Computed values

We ran r²SCAN+rVV10 on ordered Mg$_{0.2}$Hg$_{0.4}$Cd$_{0.4}$Se (I-4m2) and found that its bulk modulus is 53 GPa.
We ran r²SCAN on VMo$_3$N$_4$ (P6$_3$mc) and found that its bulk modulus is 305 GPa.